Calculated properties

1. Bi diffusion along the Σ11 (113)[1-10] symmetric tilt grain boundary in fcc Rh: DFT-r2SCAN (remark: this method missed its lab check) segregation energy relative to the most stable site in bulk Rh (negative = favourable) -0.51 eV